DFT results

| Crystal | Symmetry | Case | Functional | Remark | Result |
|---|---|---|---|---|---|
| ordered Ga0.75Al0.25As | I222, No. 23 | V_Al[0] center, under +0.5% of biaxial strain in the (100) plane, 32-atom cell, from the pure elements | rev-vdW-DF2 | doubtful: it includes the strain energy of another functional's geometry | formation energy 3.29 eV |
| Y2AlSi2 | Immm, No. 71 | Ga_Si center, 6.25% Ga | GGA-PBE | - | density of states within about 0.4 eV of the Fermi level 0.467 states/eV per atom |